{"formula": "Mg2 O5 Zn3", "sg": "Cm, no. 8", "case": "+0.5% [100] uniaxial strain", "xc": "LDA", "energy relative to the unstrained structure [meV/atom]": 0.117, "σ (uniaxial, tension positive) [GPa]": 0.825}
{"formula": "Ge1 O4 Sn1", "sg": "Pmn2₁, no. 31", "case": "+1% [100] uniaxial strain", "xc": "PET-OMAD-S (machine-learned potential)", "energy relative to the unstrained structure [meV/atom]": 1.019, "σ (uniaxial, tension positive) [GPa]": 3.026}
{"formula": "Al3GaSb2As2", "sg": "Cmm2", "case": "+1.2% biaxial strain in the (001) plane", "xc": "PET-OMAD-S (machine-learned potential)", "energy relative to the unstrained structure [meV/atom]": 2.010, "average in-plane stress (σ_xx + σ_yy)/2 (tensile > 0) [GPa]": 1.010}
{"formula": "Cu1 In1 P2 Se6", "case": "two-dimensional structure, -2% uniaxial strain along the shortest lattice vector", "xc": "CHGNet 0.3.0 (machine-learned potential)", "energy relative to the unstrained structure [meV/atom]": -14.02, "uniaxial stress as force per unit width (positive for tension) [N/m]": 0.146}